Calculated properties

K2Pr3CuIn2SeS6 (P3m1) | r2SCAN+rVV10 | density: 4.38 g/cm^3
PbSnSe4 (P4122) | DFT-r2SCAN | density: 6.21 g/cm^3 | decomposition energy ΔE_d (compound minus competing phases): 176 meV/atom | cohesive energy per atom: 2.96 eV atom⁻¹
LaY5Te4 (R-3m) | r2SCAN+rVV10 | density: 5.80 g/cm^3 | decomposition energy ΔE_d (compound minus competing phases): 155 meV/atom | cohesive energy per atom: 4.77 eV atom⁻¹ | density of states at the Fermi level: 0.53 per eV per atom
Cs2KNi3O6 (P6/mmm) | r2SCAN+U | density: 4.38 g/cm^3 | decomposition energy ΔE_d (compound minus competing phases): 70 meV/atom
Sr5Cu6O14 (P-1) | r2SCAN+U | density: 4.85 g/cm^3
Mg2NbS2F3 (P-6m2) | DFT-r2SCAN | density: 3.64 g/cm^3 | decomposition energy ΔE_d (compound minus competing phases): 141 meV/atom | cohesive energy per atom: 4.95 eV atom⁻¹
Bi2PdO4 (P4/ncc) | DFT-PBEsol | density: 9.03 g/cm^3 | decomposition energy ΔE_d (compound minus competing phases): 3 meV/atom; vs observed: density 8.9 g/cm³ (tetragonal, Bi2CuO4 type, X-ray density, X-ray diffraction)
Cd2In6Sn2AsP9 (C2) | r2SCAN+rVV10 | density: 4.88 g/cm^3 | decomposition energy ΔE_d (compound minus competing phases): 5 meV/atom | cohesive energy per atom: 3.30 eV atom⁻¹
KV3Mo2O14 (Cm) | DFT-r2SCAN | density: 3.29 g/cm^3 | cohesive energy per atom: 5.59 eV atom⁻¹
TmTa5B12 (P6/mmm) | DFT-r2SCAN | density: 11.78 g/cm^3 | decomposition energy ΔE_d (compound minus competing phases): 41 meV/atom | density of states at the Fermi level: 0.23 per eV per atom
wurtzite GeC (P63mc) | DFT-r2SCAN | density: 5.90 g/cm^3 | decomposition energy ΔE_d (compound minus competing phases): 373 meV/atom | cohesive energy per atom: 5.37 eV atom⁻¹
PrBO3 (C2/c) | DFT-HSE06 | density: 5.42 g/cm^3 | decomposition energy ΔE_d (compound minus competing phases): -86 meV/atom